Simulation summary

Formula, Symmetry, System, Functional, Remark, Result
bare Cu(111), -, "reaction Hf(NO3)4 → HfN4O12* (with its ring open) at a full inhibitor layer of acetic acid (bound by AcOH → C2H3O2* + ½ H2; 6.7 per nm²), 1.48 nm² cell", rev-vdW-DF2//r2SCAN+rVV10, "not checked against measurements; an unconfirmed saddle; the inhibitors move aside, over an unknown barrier", transition-state energy (relative to the separated reactants) 0.65 eV; activation barrier (from the adsorbed state) 1.23 eV
amorphous InGaZnO4, -, "O atom (bonded to 2 Ga and 2 Zn; 3.75 Å from the defect) at an O vacancy holding one H (charge -1; as H on metal; the missing O was bonded to 1 In, 1 Ga and 1 Zn; nearest metals In at 1.9 Å, Ga at 2.1 Å, Zn at 2.1 Å, Ga at 2.8 Å and Ga at 3.2 Å)", LAK on r2SCAN geometries, "such values missed their lab check; a learned potential made the glass; it may ionize in a larger cell; metals trap two of the electrons, and in HSE06 such forms are almost never as stable as charge +1", quadrupole coupling C_Q of ¹⁷O -2.59 MHz
bare m-ZrO2(-111) surface, -, "N atom (in C6H18N3Zr; bonded to 2 C and Zr, and to Zr of the surface; N-C 1.46 to 1.47 Å, N-Zr 2.22 Å, N-surface Zr 2.37 Å) of reacted Zr(NMe2)4 (split into C6H18N3Zr (on O and Zr) and C2H6N (on Zr)), 0.75 nm⁻² coverage", HSE06 ΔSCF on r2SCAN+rVV10 geometries, not checked against measurements; other products may be lower, core-level N 1s binding-energy shift (relative to N bonded to 2 C and Zr in gaseous Zr(NMe2)4) 0.04 eV
"SiOCH, modeled as methylated amorphous SiO2 with 2.8 Si-CH3 and 1.4 OH per nm²", -, "reaction O-H* + Hf(NO3)4 → O-Hf(NO3)3* + HNO3, 1.45 nm² slab cell, gas phase at 10 Pa", transition-state theory on rev-vdW-DF2//r2SCAN+rVV10, this method missed its lab check on sticking probabilities; one patch of a glass that a learned potential made; the saddle covers only an earlier part of the step; the slab may have a lower form, Arrhenius activation energy of the reaction from the adsorbed state (250 °C) 0.38 eV; log10 of the rate constant of the reaction from the adsorbed state in s⁻¹ (250 °C) 9.0; log10 of the reaction probability per collision (250 °C) -3.5
AgMo6Se8 Chevrel phase, -, crystal structure from r2SCAN, r²SCAN, -, mean Fermi velocity 1.64 ×10⁵ m/s
"wurtzite GaN with Sc on 50% of the cation sites, with the dopants confined to every second basal plane", -, "stress-free, Ga24Sc24N48 cell, single domain", r²SCAN, not checked against measurements, "piezoelectric constant e33 1.52 C/m²; piezoelectric constant e31 -0.37 C/m²; piezoelectric constant e15 -0.28 C/m²; piezoelectric constant e31,f of a clamped film -1.24 C/m²"
amorphous InGaO_x (In/Ga = 1/1), -, "O atom (bonded to 3 In at 2.06 to 2.14 Å), defect-free quenched configuration #4", HSE06 on r2SCAN geometries, such values missed their lab check; a learned potential made the glass, quadrupole coupling C_Q of ¹⁷O 4.26 MHz
the product complex of the gas-phase reaction Si(CH3)3(NHSi(CH3)3) + Si(NH2)(OSiH3)3 → Si(CH3)3(NHSi(OSiH3)3) + Si(CH3)3(NH2), -, singlet; second reactant: a molecular model of an amino group on oxide; surface modeled: silicon oxynitride, PW6B95-D3(BJ)//ωB97X-D3(BJ), not checked against measurements, enthalpy at 298 K relative to the separated reactants -42.7 kJ/mol
the gas-phase dissociation IrHF⁻ → IrF + H⁻, -, -, ωB97M-V//ωB97X-D3(BJ), "not checked against measurements; includes a large, rough spin-orbit shift", dissociation energy at 0 K 4.65 eV
the gas-phase reaction Si(CH3)2(N(CH3)2)2 + Si(OH)2(OSiH3)2 → Si(CH3)2(N(CH3)2)(OSi(OH)(OSiH3)2) + HN(CH3)2, -, second reactant: a molecular model of a geminal silanol; surface modeled: silica, transition-state theory with Eckart tunneling on ωB97M-V//ωB97X-D3(BJ), "not checked against measurements; part of the path wasn't followed, so the barrier may be higher", "log10 of the reaction probability per collision (100 °C, high-pressure limit) -11.8; log10 of the reaction probability per collision (200 °C, high-pressure limit) -11.1; log10 of the reaction probability per collision (300 °C, high-pressure limit) -10.7; log10 of the reaction probability per collision (400 °C, high-pressure limit) -10.3"
exchange reaction TiBr4(g) + SiH(CH3)3(g) → TiHBr3(g) + SiBr(CH3)3(g), -, -, transition-state theory with Eckart tunneling on ωB97M-V//ωB97X-D3(BJ), not checked against measurements, "log10 of the reaction probability per collision (100 °C, high-pressure limit) -18.2; log10 of the reaction probability per collision (200 °C, high-pressure limit) -15.5; log10 of the reaction probability per collision (300 °C, high-pressure limit) -13.7; log10 of the reaction probability per collision (400 °C, high-pressure limit) -12.4"
vacant O site at the 180° domain wall lying in the (010) plane of the polar o-phase (Pca2₁) of HfO2, -, "tetragonal mode preserved across the wall, polar layers in registry, charge state +2, defect at (0.25, 0.25, 0.25) in the nonpolar parent cell, 4-fold coordinated O site, one defect per 53 Å² of wall", LDA on r2SCAN+rVV10 geometries, "not checked against measurements; uncorrected for its images' field, which can attract the wall", size of its energy difference between the two domains 0.000 eV
exchange reaction Ti(CH3)Cl3(g) + SiH2Cl2(g) → TiCl4(g) + SiH2ClCH3(g), -, -, ωB97X-D3(BJ), -, Ti-Cl distance (new bond in the first product) 2.16 Å; Ti-Cl Mayer bond order (new bond in the first product) 1.20; Hirshfeld charge on the Ti in the first product 0.42 e; Si-C distance (new bond in the second product) 1.86 Å; Si-C Mayer bond order (new bond in the second product) 1.13; Hirshfeld charge on the Si in the second product 0.35 e
supported W_4 cluster on bare ZrN(100), -, "adsorption only, no surface reaction", RPBE, the same calculation in r2SCAN+rVV10 missed its lab check; the program warned about an electronic state, energy of the heaped or upright form less the flat-lying form 1.49 eV
clean GaN(10-10) surface, -, "Br atom (bonded to Ga of the surface) of reacted HBr (split into Br (on Ga) and H (on N)), 1.01 nm⁻² coverage", r2SCAN ΔSCF on r2SCAN+rVV10 geometries, "its lab check passed, but had no case like this; other products may be lower", "core-level Br 3d5/2 binding energy (from the vacuum level of the adsorbate-free surface, calibrated to one measured line) 73.70 eV"
Hf-doped wurtzite GaN with Hf on 18.8% of cation sites and charge-compensating vacancies on 6.25% of cation sites, -, "stress-free, Ga36Hf9N48 SQS supercell, one configuration, monodomain", r²SCAN, not checked against measurements, elastic constant C11 282 GPa; elastic constant C12 124 GPa; elastic constant C13 104 GPa; elastic constant C33 226 GPa; elastic constant C44 76 GPa
adlayer of CN on the Al-terminated (110) surface of Al3Ta, -, cell cross-section 1.4 nm^2, r2SCAN+rVV10//rev-vdW-DF2, not checked against measurements, "mean formation energy per adsorbate (0.7 per nm², against CH4(g), NH3(g) and H2(g)) 2.57 eV"
gas-phase reaction GaH2(SH) → GaH + H2S, -, -, transition-state theory on PBE0-D3(BJ), not checked against measurements, log10 of the high-pressure rate constant in s⁻¹ (200 °C) -10.6; log10 of the high-pressure rate constant in s⁻¹ (300 °C) -6.3; log10 of the high-pressure rate constant in s⁻¹ (400 °C) -3.3
amorphous In-W-Zn-O (In:W:Zn = 3:1:2), -, -, HSE06, "a learned potential made the glass; not checked against measurements; this method's gaps are too narrow, to judge by measurements on In-Ga-Zn oxides; larger cells give narrower gaps", calculated gap with tail states 2.92 eV
Ti segregated to the coincidence interface between Cu(111) and Ru(0001), -, "one impurity atom per 0.72 nm², near-coincidence match of 13:12 surface cells, in-plane rotation 16.1°, misfit accommodated by straining the ruthenium -2.7% and -2.7%", r²SCAN, "not checked against measurements; an idealized interface, with no sites tried inside the Ru", segregation energy from a substitutional site in bulk Cu (negative if bound) (most stable site) -1.04 eV
bare Mo(110) slab, -, "NH3 adsorbed, simulation cell cross-section 1.12 nm²", transition-state theory on r2SCAN+rVV10, -, Arrhenius activation energy of molecular desorption (250 °C) 1.09 eV; log10 of the prefactor of molecular desorption in s⁻¹ (250 °C) 15.2; log10 of the rate constant of molecular desorption in s⁻¹ (150 °C) 2.2; log10 of the rate constant of molecular desorption in s⁻¹ (250 °C) 4.7; log10 of the rate constant of molecular desorption in s⁻¹ (350 °C) 6.3; log10 of the rate constant of molecular desorption in s⁻¹ (450 °C) 7.5
silicon carbide (SiC), F-43m, "B_C at the (110) APB, after shear displacement parallel to the boundary plane, starting from the ideal structure, defect charge q = -1", HSE06 on r2SCAN geometries, not checked against measurements; the reference site may not be converged, "segregation energy (on the site nearest the fault plane, negative if bound) -1.110 eV"
two-atom system of uncharged Xe and Cs in free space, -, "state: lowest found, energy reference: free atoms", scalar-relativistic PBE0, not checked against measurements, interaction energy (0.35 Å apart) 10495.7 eV; interaction energy (0.4 Å apart) 7298.7 eV; interaction energy (0.45 Å apart) 5231.1 eV; interaction energy (0.5 Å apart) 3830.2 eV; interaction energy (0.6 Å apart) 2114.4 eV; interaction energy (0.7 Å apart) 1288.3 eV
gas-phase reaction Se(NHMe)2 → SeH(NHMe) + HN=CH2, -, -, transition-state theory on PBE0-D3(BJ), not checked against measurements, log10 of the high-pressure rate constant in s⁻¹ (200 °C) -8.3; log10 of the high-pressure rate constant in s⁻¹ (300 °C) -4.5; log10 of the high-pressure rate constant in s⁻¹ (400 °C) -1.8